compound & case & theory & remark & infrared intensity per cell for polarization perpendicular to the surface [km/mol] \\
\hline
cubic (zinc-blende) ZnS(110) with H₂S adsorbed two-thirds molecularly and one-third dissociatively as SH and H, at one molecule per surface Zn site & band of the S-H stretch of hydrogen-bonded SH2 bonded to Zn (the higher in wavenumber of 2 such; one mode per cell) at the reacting site before the step S-H* + HfCl4 → S-HfCl3* + HCl, cell covering 1.2 square nanometres & r2SCAN+rVV10 & not checked against measurements & 37 \\